- beta-quartz silicon dioxide: B3LYP computed E_gap 7.58 eV; vs measured: SiO2 (phase not stated): band gap 8.95 eV
- CoPtNi2 (P4mm): MACE-MPA-0 (machine-learned potential) enthalpy of formation -0.02 eV/atom
- MoS2, sheet, -1.6% biaxial strain in its plane: DFT (PBE) valence band maximum below the vacuum level 5.82 eV
- IrPtNiAl3 (P4mm): DFT (PBE) volume per atom 13.5 Å3/atom